Calculated properties

With r2SCAN, we obtain for ordered Zr0.5Ti0.5Zn5 (No. 12) a mean separation ⟨d⟩ between zirconium and its 12 closest neighbors of 2.827 Å and a mean separation ⟨d⟩ between titanium and its 12 closest neighbors of 2.777 Å.
With r2SCAN, we obtain for ZrScRh10 (C2/m) a mean separation ⟨d⟩ between zirconium and its 12 closest neighbors of 2.770 Å and a mean separation ⟨d⟩ between scandium and its 12 closest neighbors of 2.768 Å.
With r2SCAN, we obtain for ScHfZr3 (No. 8) a mean separation ⟨d⟩ between zirconium and its 12 closest neighbors of 3.204 Å and a mean separation ⟨d⟩ between hafnium and its 12 closest neighbors of 3.196 Å.